DFT results

When AuPd3Ta4 in No. 6 is calculated with HSE06 hybrid DFT, the theoretical band gap E_g is 0.0 eV.